DFT results

Q: What does r²SCAN give for Na2GeBr3Cl (Amm2, orthorhombic) (remark: doubtful: the cell and its end members may not have kept one structure)?
A: The energy of mixing from Na2GeBr4 and Na2GeCl4 in the Cmmm structure is 6.946 meV/atom.